Simulation summary

crystal  space group  system  theory  result
C14H15N3O  P21  -  r²SCAN+rVV10  C 2p PDOS per atom integrated over occupied states 2.8; barycentre of the filled part of the C 2p band referenced to the valence band edge E_v -4.65 eV; H 1s PDOS per atom integrated over occupied states 0.7; barycentre of the filled part of the H 1s band referenced to the valence band edge E_v -5.68 eV; O 2p PDOS per atom integrated over occupied states 4.7; barycentre of the filled part of the O 2p band referenced to the valence band edge E_v -2.85 eV
K2AuTeO6  C2/m  -  DFT-r2SCAN  average volume per atom 15.2 Å^3/atom
MgHf4Rh5  P4/mmm  -  DFT-r2SCAN  imaginary dielectric function ε_2 (interband only) at 3 eV 9.5; imaginary dielectric function ε_2 (interband only) at 5 eV 13
CoInSn3  C2/m  -  DFT-r2SCAN  Co 3d PDOS per atom integrated over occupied states 8.1; normalized first moment of the occupied Co 3d projected density of states about E_F -1.38 eV; In 5s PDOS per atom integrated over occupied states 1.2; normalized first moment of the occupied In 5s projected density of states about E_F -5.06 eV; In 5p PDOS per atom integrated over occupied states 1.9; normalized first moment of the occupied In 5p projected density of states about E_F -3.77 eV
Fe2NiGaN  P4/mmm  -  DFT-r2SCAN  bare plasma frequency ω_pl 2.50 eV; root-mean-square Fermi velocity 3.74 ×10⁵ m/s; ρ·λ 32.8 ×10⁻¹⁶ Ω m²; minimum plasma energy ħω_p 2.23 eV; largest principal plasma frequency 2.62 eV; ρλ along the most favorable axis 28.3 ×10⁻¹⁶ Ω m²
Ba2Ag5Al4Ge  Amm2  -  DFT-r2SCAN  L* value 79; CIELAB a* 1; color parameter b* -3; C* value in CIELAB color space 3
C49H26  P1  -  r²SCAN+rVV10  conduction-band effective mass 3.90 m₀
HfAu2Zn3  P6/mmm  -  DFT-r2SCAN  partial DOS of Hf 5d states at E_F per eV and Hf atom 0.86; partial DOS of Au 5d states at E_F per eV and Au atom 0.079; partial DOS of Zn 3d states at E_F per eV and Zn atom 0.006
WPdPt14  P4/mmm  -  DFT-r2SCAN  density of states at the Fermi level 1.25 per eV per atom
SrTl2Po2  R-3m  -  r²SCAN+rVV10 shifted to the HSE06 gap  refractive index perpendicular to the c axis at 589 nm 4.33; real part of the refractive index for E ∥ c at 589 nm 3.94
V(SeO3)2  P21/c  -  r²SCAN+U  electron density-of-states effective mass 1.3 m₀; electron effective density of states (Nc) at 300 K 3.8e+19 cm^-3; spacing of the two lowest conduction bands in the spin channel of the CBM 0.10 eV; absolute energy difference between the majority- and minority-spin conduction band edges 0.76 eV; effective mass (holes) 3.1 m₀; hole density-of-states effective mass 3.9 m₀
IrZn4  C2/c  -  DFT-r2SCAN  maximum ρλ over the transport axes 20.6 ×10⁻¹⁶ Ω m²
Fe5Zn2B2  Cmce  -  DFT-r2SCAN  size of the B NMR quadrupolar coupling C_Q 0.071 MHz; highest B NQR frequency 0.036 MHz
HfRu5Ga4  P4/mmm  -  DFT-r2SCAN  D(E_F) with spin-orbit interaction 0.66 per eV per atom
Y3SeO7  C2221  -  DFT-r2SCAN  formation enthalpy -2.83 eV per atom
ZrAuZn4  P6/mmm  -  DFT-r2SCAN  unscreened free-carrier plasma energy ħω_p 5.37 eV; unscreened plasma energy (minimum over polarisation directions) 4.75 eV; ħω of the lowest plasmon 14.47 eV; negative of the ratio of the real to the imaginary part of the permittivity at 633 nm 0.15; total solar absorptance of an opaque surface 42 %; visible transmittance T_vis at a film thickness of 10 nm 31 %
YHfGa3  Cmcm  -  DFT-r2SCAN  unscreened free-carrier plasma energy ħω_p 3.50 eV; unscreened plasma energy (minimum over polarisation directions) 2.15 eV; ħω of the lowest plasmon 14.43 eV; total solar absorptance of an opaque surface 49 %; visible transmittance T_vis at a film thickness of 10 nm 30 %; hyperbolic window width 0.00 eV
AgCuPO4  I-4  -  r²SCAN+U  formation enthalpy -1.56 eV per atom
Li3Y3ZrO8  C222  -  DFT-HSE06  calculated direct gap E_g^dir 5.91 eV; calculated electronic band gap E_g with SOC included 5.91 eV
post-spinel NaMn2O4  -  -  r²SCAN+U  Mn 3d PDOS per atom integrated over occupied states 4.8; barycentre of the filled part of the Mn 3d band referenced to the valence band edge E_v -4.57 eV; O 2p PDOS per atom integrated over occupied states 5.0; barycentre of the filled part of the O 2p band referenced to the valence band edge E_v -3.96 eV
hexagonal perovskite barium vanadium sulfide  -  -  DFT-r2SCAN  real part of the dielectric function at 633 nm 7.5; imaginary part of the dielectric function at 633 nm 2.4
Rh5Ir  Cmmm  iridium-193 Mössbauer spectra  DFT-r2SCAN  δ_IS (Ir, rel. to Ir metal) 0.72 mm/s
Y2Rh5AlB2  P4/mbm  -  DFT-r2SCAN  real part of the dielectric function at 633 nm 5.4; imaginary part of the dielectric function at 633 nm 18
TaVF6  R-3m  -  r²SCAN+U  magnetic moment at the Ta site -0.37 μ_B; magnetic moment at the V site 2.25 μ_B